Calculated properties

Q: What does r2SCAN give for Au2ZnGa2 (P63/mmc, no. 194)?
A: The density is 10.71 g/cm^3, the formation energy with respect to competing phases is 37 meV atom⁻¹, the E_coh is 2.99 eV per atom and the density of states at the Fermi energy is 0.32 per eV per atom.

Task: estimate the r2SCAN result for the (211) surface of NaAu2Si (Pnma) (remark: perhaps lowered by a distortion).
Answer: surface energy γ 0.58 J/m^2